H2O adsorbed on a full inhibitor layer of methanesulfonic acid (bound by MeSO3H + OH* → CH3SO3* + H2O; 3.4 per nm²) on non-crystalline SiO₂ with 4.1 surface OH groups per square nanometer (in-plane cell area 1.45 nm²) was studied in transition-state theory on ωB97M-V//r2SCAN+rVV10 (remark: r2SCAN+rVV10 missed its lab check on layers' densities and losses; one patch of a glass that a learned potential made; the slab has a lower form), where its Arrhenius activation energy for molecular desorption (250 °C) equals 0.47 eV, its log10 of the molecular desorption rate constant in s⁻¹ at 150 °C equals 9.7, its log10 of the molecular desorption rate constant in s⁻¹ at 250 °C equals 10.8, its log10 of the molecular desorption rate constant in s⁻¹ at 350 °C equals 11.5 and its log10 of the molecular desorption rate constant in s⁻¹ at 450 °C equals 12.0.

Within transition-state theory on r2SCAN+rVV10, tris(cyclopentadienyl)lanthanum adsorbed on amorphous Si₃N₄ surface with 4.3 NH₂ nm⁻² and 4.3 NH nm⁻² (in-plane cell area 1.16 nm²) (remark: not checked against measurements; one patch of a glass that a learned potential made; the slab has a lower form) is found to have an Arrhenius activation energy for molecular desorption (250 °C) of 1.44 eV, a log10 of the prefactor of molecular desorption in s⁻¹ at 250 °C of 18.8, a log10 of the molecular desorption rate constant in s⁻¹ at 150 °C of 1.7, a log10 of the molecular desorption rate constant in s⁻¹ at 250 °C of 4.9, a log10 of the molecular desorption rate constant in s⁻¹ at 350 °C of 7.2 and a log10 of the molecular desorption rate constant in s⁻¹ at 450 °C of 8.7.

Dichlorodimethylsilane adsorbed on Ru(0001) (clean surface) (in-plane cell area 1.01 nm²) was studied in transition-state theory on r2SCAN+rVV10, where its Arrhenius activation energy for molecular desorption (250 °C) equals 0.81 eV, its log10 of the prefactor of molecular desorption in s⁻¹ at 250 °C equals 16.3, its log10 of the molecular desorption rate constant in s⁻¹ at 150 °C equals 6.7, its log10 of the molecular desorption rate constant in s⁻¹ at 250 °C equals 8.5, its log10 of the molecular desorption rate constant in s⁻¹ at 350 °C equals 9.7 and its log10 of the molecular desorption rate constant in s⁻¹ at 450 °C equals 10.6.

Within transition-state theory on rev-vdW-DF2//r2SCAN+rVV10, trimethoxy(phenyl)silane adsorbed on amorphous Al2O3 with 7.2 OH per nm² (2.22 nm² cell) (remark: not checked against measurements; one patch of a glass that a learned potential made; the slab has a lower form) is found to have an Arrhenius activation energy for molecular desorption (250 °C) of 1.35 eV, a log10 of the molecular desorption rate constant in s⁻¹ at 150 °C of 4.8, a log10 of the molecular desorption rate constant in s⁻¹ at 250 °C of 7.9, a log10 of the molecular desorption rate constant in s⁻¹ at 350 °C of 10.0 and a log10 of the molecular desorption rate constant in s⁻¹ at 450 °C of 11.5.

Tricarbonyl(trimethylenemethane)ruthenium adsorbed on a full inhibitor layer of bis(dimethylamino)dimethylsilane (bound by SiMe2(NMe2)2 + H* → SiC4H12N* + C2H7N; 2.3 per nm²), less one molecule per cell, on hydroxylated m-ZrO₂(-111) surface (4.5 bridging OH/nm²) (in-plane cell area 1.33 nm²) was studied in transition-state theory on ωB97M-V//r2SCAN+rVV10 (remark: not checked against measurements; with estimated vibrations), where its Arrhenius activation energy for molecular desorption (250 °C) equals 1.05 eV, its log10 of the molecular desorption rate constant in s⁻¹ at 150 °C equals 4.7, its log10 of the molecular desorption rate constant in s⁻¹ at 250 °C equals 7.1 and its log10 of the molecular desorption rate constant in s⁻¹ at 350 °C equals 8.8.

Tricarbonyl(trimethylenemethane)ruthenium adsorbed on a full inhibitor layer of (dimethylamino)trimethylsilane (bound by SiMe3(NMe2) → SiC5H14N* + ½ H2; 2.0 per nm²), less one molecule per cell, on Co(0001) (clean surface) (in-plane cell area 1.47 nm²) was studied in transition-state theory on optB88-vdW//r2SCAN+rVV10 (remark: not checked against measurements; with estimated vibrations), where its Arrhenius activation energy for molecular desorption (250 °C) equals 2.95 eV, its log10 of the molecular desorption rate constant in s⁻¹ at 150 °C equals -17.0, its log10 of the molecular desorption rate constant in s⁻¹ at 250 °C equals -10.2 and its log10 of the molecular desorption rate constant in s⁻¹ at 350 °C equals -5.7.

Within transition-state theory on r2SCAN+rVV10, tetrakis(dimethylamido)molybdenum adsorbed on non-crystalline Ta₂O₅ with 4.7 surface OH groups per square nanometer (in-plane cell area 1.27 nm²) (remark: not checked against measurements; one patch of a glass that a learned potential made; the slab has a lower form) is found to have an Arrhenius activation energy for molecular desorption (250 °C) of 1.61 eV, a log10 of the prefactor of molecular desorption in s⁻¹ at 250 °C of 24.5, a log10 of the molecular desorption rate constant in s⁻¹ at 150 °C of 5.4, a log10 of the molecular desorption rate constant in s⁻¹ at 250 °C of 9.1 and a log10 of the molecular desorption rate constant in s⁻¹ at 350 °C of 11.5.

HfCl4 adsorbed on a full inhibitor layer of aniline (bound by aniline → C6H6N* + ½ H2; 4.5 per nm²), less one molecule per cell, on TiN (100), bare (in-plane cell area 1.78 nm²) was studied in transition-state theory on rev-vdW-DF2//r2SCAN+rVV10 (remark: not checked against measurements; with estimated vibrations), where its Arrhenius activation energy for molecular desorption (250 °C) equals 0.42 eV, its log10 of the molecular desorption rate constant in s⁻¹ at 150 °C equals 11.9 and its log10 of the molecular desorption rate constant in s⁻¹ at 250 °C equals 12.9.

MoCl5 adsorbed on a full inhibitor layer of 3-hexyne (bound by hexyne + H* → C6H11*; 2.7 per nm²), less one molecule per cell, on amorphous TiO2 with 4.1 OH per nm² (1.46 nm² cell) was studied in transition-state theory on rev-vdW-DF2//r2SCAN+rVV10 (remark: not checked against measurements; one patch of a glass that a learned potential made; with estimated vibrations), where its Arrhenius activation energy for molecular desorption (400 °C) equals 1.15 eV, its log10 of the molecular desorption rate constant in s⁻¹ at 250 °C equals 5.9, its log10 of the molecular desorption rate constant in s⁻¹ at 400 °C equals 8.4 and its log10 of the molecular desorption rate constant in s⁻¹ at 550 °C equals 10.0.

Bis(ethylcyclopentadienyl)ruthenium adsorbed on a full inhibitor layer of (dimethylamino)trimethylsilane (bound by SiMe3(NMe2) + H* → SiC3H9* + C2H7N; 3.4 per nm²) on non-crystalline InGaZnO₄ with 6.9 surface OH groups per square nanometer (in-plane cell area 1.16 nm²) was studied in transition-state theory on optB88-vdW//r2SCAN+rVV10 (remark: not checked against measurements; crowded by its periodic images; one patch of a glass that a learned potential made; the slab has a lower form; with estimated vibrations), where its Arrhenius activation energy for molecular desorption (250 °C) equals 0.86 eV, its log10 of the molecular desorption rate constant in s⁻¹ at 150 °C equals 8.0, its log10 of the molecular desorption rate constant in s⁻¹ at 250 °C equals 10.0 and its log10 of the molecular desorption rate constant in s⁻¹ at 350 °C equals 11.3.

SiH2Cl2 adsorbed on bare Si0.5Ge0.5(100), with buckled dimers (p(2×2)) (1.22 nm² cell) was studied in transition-state theory on HSE06-D3(BJ)//r2SCAN+rVV10 (remark: not checked against measurements; a lower, reacted state exists; one random arrangement of the alloy), where its Arrhenius activation energy for molecular desorption (250 °C) equals 0.52 eV, its log10 of the molecular desorption rate constant in s⁻¹ at 150 °C equals 9.5, its log10 of the molecular desorption rate constant in s⁻¹ at 250 °C equals 10.7, its log10 of the molecular desorption rate constant in s⁻¹ at 350 °C equals 11.5 and its log10 of the molecular desorption rate constant in s⁻¹ at 450 °C equals 12.0.

Tetrakis(dimethylamido)hafnium adsorbed on a full inhibitor layer of pyridine (bound by pyridine → C5H4N* + ½ H2; 4.7 per nm²), less one molecule per cell, on W(110) (clean surface) (in-plane cell area 1.48 nm²) was studied in transition-state theory on r2SCAN+rVV10 (remark: not checked against measurements; with estimated vibrations), where its Arrhenius activation energy for molecular desorption (250 °C) equals 1.04 eV, its log10 of the prefactor of molecular desorption in s⁻¹ at 250 °C equals 19.1, its log10 of the molecular desorption rate constant in s⁻¹ at 150 °C equals 6.7, its log10 of the molecular desorption rate constant in s⁻¹ at 250 °C equals 9.1 and its log10 of the molecular desorption rate constant in s⁻¹ at 350 °C equals 10.7.

Within transition-state theory on optB88-vdW//r2SCAN+rVV10, dichlorobis(cyclopentadienyl)hafnium adsorbed on a full inhibitor layer of acetylacetone (enol) (bound by Hacac → C5H7O2* + ½ H2; 2.7 per nm²), less one molecule per cell, on Cu(111) (clean surface) (in-plane cell area 1.48 nm²) (remark: not checked against measurements; the inhibitors move aside, over an unknown barrier; with estimated vibrations) is found to have an Arrhenius activation energy for molecular desorption (250 °C) of 1.07 eV, a log10 of the molecular desorption rate constant in s⁻¹ at 150 °C of 4.9, a log10 of the molecular desorption rate constant in s⁻¹ at 250 °C of 7.4 and a log10 of the molecular desorption rate constant in s⁻¹ at 350 °C of 9.0.

Within transition-state theory on optB88-vdW//r2SCAN+rVV10, Mo(CO)6 adsorbed on a full inhibitor layer of butanethiol (bound by BuSH → C4H9S* + ½ H2; 5.9 per nm²), less one molecule per cell, on Mo(110) (clean surface) (in-plane cell area 1.54 nm²) (remark: not checked against measurements; with estimated vibrations) is found to have an Arrhenius activation energy for molecular desorption (250 °C) of 0.37 eV, a log10 of the molecular desorption rate constant in s⁻¹ at 150 °C of 11.9 and a log10 of the molecular desorption rate constant in s⁻¹ at 250 °C of 12.8.

Within transition-state theory on r2SCAN+rVV10, bis(ethylcyclopentadienyl)ruthenium adsorbed on a full inhibitor layer of acetic acid (bound by AcOH + OH* → C2H3O2* + H2O; 3.4 per nm²), less one molecule per cell, on amorphous WO₃ with 4.1 OH/nm² (model of the native oxide on W) (in-plane cell area 1.46 nm²) (remark: not checked against measurements; its electronic state is in doubt; one patch of a glass that a learned potential made; with estimated vibrations) is found to have an Arrhenius activation energy for molecular desorption (250 °C) of 0.89 eV, a log10 of the prefactor of molecular desorption in s⁻¹ at 250 °C of 18.2, a log10 of the molecular desorption rate constant in s⁻¹ at 150 °C of 7.7, a log10 of the molecular desorption rate constant in s⁻¹ at 250 °C of 9.7 and a log10 of the molecular desorption rate constant in s⁻¹ at 350 °C of 11.1.

MoCl5 adsorbed on a full inhibitor layer of aniline (bound by aniline + OH* → C6H6N* + H2O; 4.2 per nm²) on non-crystalline HfO₂ with 6.7 surface OH groups per square nanometer (in-plane cell area 1.19 nm²) was studied in transition-state theory on HSE06-D3(BJ)//r2SCAN+rVV10 (remark: not checked against measurements; one patch of a glass that a learned potential made; the adsorbed precursor is ionized, so this holds only at about one per cell; with estimated vibrations), where its Arrhenius activation energy for molecular desorption (400 °C) equals 0.85 eV, its log10 of the molecular desorption rate constant in s⁻¹ at 250 °C equals 8.3, its log10 of the molecular desorption rate constant in s⁻¹ at 400 °C equals 10.2 and its log10 of the molecular desorption rate constant in s⁻¹ at 550 °C equals 11.3.

Within transition-state theory on rev-vdW-DF2//r2SCAN+rVV10, (2,4-dimethylpentadienyl)(ethylcyclopentadienyl)ruthenium adsorbed on H-terminated Si(100)-(2×1), one H per surface dimer atom (in-plane cell area 1.18 nm²) (remark: not checked against measurements; crowded by its periodic images) is found to have an Arrhenius activation energy for molecular desorption (250 °C) of 0.52 eV, a log10 of the molecular desorption rate constant in s⁻¹ at 150 °C of 11.5 and a log10 of the molecular desorption rate constant in s⁻¹ at 250 °C of 12.7.

Within transition-state theory on r2SCAN+rVV10, tetrakis(dimethylamido)hafnium adsorbed on a full inhibitor layer of 3-hexyne (bound by hexyne → C6H9* + ½ H2; 3.0 per nm²) on Pt(111) (clean surface) (in-plane cell area 1.67 nm²) (remark: not checked against measurements; with estimated vibrations) is found to have an Arrhenius activation energy for molecular desorption (250 °C) of 0.67 eV, a log10 of the prefactor of molecular desorption in s⁻¹ at 250 °C of 19.1, a log10 of the molecular desorption rate constant in s⁻¹ at 150 °C of 11.1 and a log10 of the molecular desorption rate constant in s⁻¹ at 250 °C of 12.6.